Simulation summary

*SiH3Cl → *SiH3 + *Cl over Mo(111)
functional: harmonic transition-state theory on optB88-vdW//rev-vdW-DF2
remark: the same calculation in rev-vdW-DF2 missed its lab check on barriers; it probably has a faster way to split
log₁₀ of the forward rate constant kf (s⁻¹) at 200 °C: 11.9
log₁₀ of the forward rate constant kf (s⁻¹) at 300 °C: 12.0
log₁₀ of the forward rate constant kf (s⁻¹) at 400 °C: 12.1
lg(k_rev/s⁻¹) at 300 °C, site-normalised, unit coverages: -4.2
log10 of the reactive uptake coefficient per gas-surface collision at T = 300 °C: 0.0

GB diffusion of P in the Σ5 (210)[001] symmetric tilt GB of fcc Cu
functional: r2SCAN
remark: this method missed its lab check
segregation energy from the energetically most favorable site in bulk copper (negative if exothermic): -0.90 eV

reaction PH2(NCO)(g) + e⁻ → PH2⁺(g) + NCO(g) + 2e⁻
functional: r2SCAN-D4//ωB97X-D3(BJ)
remark: not checked against measurements
thermodynamic energy threshold E_thr at 0 K: 13.55 eV

an intermediate of the gas-phase ligand exchange RhCl(PF3)2 + AlI3 → RhI(PF3)2 + AlClI2, singlet, with both the old and the new bonds
functional: ωB97M-V//ωB97X-D3(BJ)
remark: not checked against measurements
enthalpy minus the summed enthalpies of the isolated reactants, all at 298 K: -203.9 kJ mol⁻¹